Computed values

## InGaZnO4 [P2/m], vanadium (V, which isn't a vacancy) on Ga's site, with its cations ordered, net spin 1 μB at charge +1 and 2 μB at charge 0
DD-r2SCAN results
remark: the carrier changes its orbital on the way; from an extrapolated curve; such barriers missed their lab check, and real ones can be far lower
classical capture barrier from the configuration-coordinate curves (hole capture at charge 0): 0.41 eV

## TiO$_{2}$ in the rutile structure with Zr occupying 1 of the Ti sites in 8 formula units, single-domain C2/m phase at 0 K, (001) thin film with -2% in-plane biaxial strain, axes as in undistorted rutile, a ≤ b, strain held fixed
DFT (PBEsol) results
remark: the same calculation in r2SCAN+rVV10 missed its lab check; functionals disagree on whether it's polar; undoped rutile TiO2 comes out much too soft
mean static permittivity: 235
static permittivity normal to the film: 401
static permittivity along a: 152
static permittivity along b: 152
static permittivity along c: 401

## pristine Cu(111), reaction RuCpEt(CO)2 → Ru(C5H5)(CO)2* + Et* (RuCpEt(CO)2 = dicarbonyl(cyclopentadienyl)(ethyl)ruthenium), A = 0.88 nm² per cell
RPBE//r2SCAN+rVV10 results
remark: not checked against measurements
reaction energy (from the separated reactants to the adsorbed products): 0.95 eV

## CCHCHCCHCHC on the (211) surface of rhodium
rev-vdW-DF2 results
shortest bond from adsorbate C to surface Rh: 1.99 Å
longest C-C bond length within the adsorbate: 1.46 Å

## gas-phase reaction MoCl5(py) → MoCl5 + pyridine, py: pyridine
PBE0-D3(BJ) results
Mo-N distance to the leaving ligand in the reactant: 2.295 Å
total Wiberg-Mayer bond order to the leaving ligand: 0.34
relaxed force constant of the bond that breaks: 110 N/m
Bader charge on the leaving ligand in the reactant: 0.15 e
electronic dissociation energy to unrelaxed fragments: 162 kJ/mol

## pristine (0001) facet of α-phase Al$_{2}$O$_{3}$, surface Al atom (bonded to 3 O, and to Cl of the adsorbate; 0.3 Å above the adsorbate-free surface's top heavy atom) beside intact adsorbed MoOCl4, at a coverage of 0.73/nm²
r2SCAN on r2SCAN+rVV10 geometries results
remark: partly dissociated, with a bond stretched by over 18%; a bond of the surface opens
Bader charge of Al (ground state): 2.47 e
Bader charge of Al (with the core hole, counting its charge): 2.85 e

## bare Ir(111), Ti atom (in I2Ti; bonded to 2 I, and to 4 Ir of the surface) of reacted TiI4 (split into I2Ti (on Ir) and 2 × I (on Ir)), coverage 0.98 per nm²
PBEsol ΔSCF on r2SCAN+rVV10 geometries results
remark: not checked against measurements; other products may be lower; less sure for a transition metal in a compound
core-level Ti 2p3/2 binding-energy shift (relative to Ti bonded to 4 I in gaseous titanium tetraiodide, after adding the adsorbate-free surface's work function): -2.83 eV

## antipolar orthorhombic (Pbca) HfO2 with Al on 6.25% of the cation sites and compensating vacancies on 1.56% of the O sites, clamped to the polar phase's (001) plane at -3% biaxial strain, in its own lowest orientation, one quasi-random Hf30Al2O63 cell
r2SCAN+rVV10 results
mean Bader charge of Al: 2.60 e
mean Bader charge of Hf: 2.72 e
mean Bader charge of O: -1.38 e

## the gas-phase reaction V(NtBu)Et3 → V(NtBu)Et2 + Et
a collision-limit estimate on PBE0-D3(BJ) results
remark: not checked against measurements
log10 of an upper bound on the high-pressure rate constant in s⁻¹ (200 °C): -3.2
log10 of an upper bound on the high-pressure rate constant in s⁻¹ (300 °C): 0.8
log10 of an upper bound on the high-pressure rate constant in s⁻¹ (400 °C): 3.6

## In-Ga-Zn oxide (amorphous, 1:3:2 metal atomic ratio), Ga atom (bonded to 4 O; 3.91 Å from the defect) at an O vacancy (charge 0; the missing O was bonded to 1 In, 1 Ga and 1 Zn; nearest metals Zn at 1.7 Å, In at 2.0 Å, Ga at 2.6 Å, Zn at 3.2 Å and Ga at 3.6 Å)
r2SCAN meta-GGA results
remark: not checked against measurements; a learned potential made the glass; with the core hole its sign may differ
initial-state Ga 1s binding-energy shift (relative to its element's mean in the defect-free film): 0.31 eV
initial-state Ga 1s binding-energy shift (relative to the same atom without the defect): 0.09 eV

## stepped Mo(321) with one Mo atom at a depth of 4.0 Å replaced by Br
r2SCAN+rVV10 on rescaled rev-vdW-DF2 geometries results
remark: the same calculation in rev-vdW-DF2 missed its lab check on pure metals
substitution energy (Br taken from gaseous HBr minus ½ H2, Mo returned to solid Mo): 4.01 eV

## pristine Ru(0001), band of the antisymmetric Ru-O stretch of O bonded to three Ru (2 modes per cell) at the reacting site after the step MoO2Cl2 → MoOCl2* + O*, in-plane cell area of 1.0 nm²
rev-vdW-DF2 results
remark: the product may have lower forms
mean length of the stretching bonds: 1.995 Å